First-principles data

rev-vdW-DF2 run on formation of cyclo[CCCH2CH2CH(O)CCHCH]* and H* from cyclo[CCCH2CH2CH(O)CCH2CH]* on the Ir(100) facet finished: length of the breaking C-H bond in the transition state = 1.64 angstrom, modulus of the imaginary harmonic frequency of the transition structure on a rigid slab = 819 cm-1, Q_ads^TS (Bader, net) = -0.91 e, ZPE(TS) − ZPE(reactant state) = -0.17 eV
rev-vdW-DF2 run on CH* → C* + H* on Rh(100) finished: length of the breaking C-H bond in the transition state = 1.39 angstrom, modulus of the imaginary harmonic frequency of the transition structure on a rigid slab = 575 cm-1, Q_ads^TS (Bader, net) = -0.50 e, ZPE(TS) − ZPE(reactant state) = -0.14 eV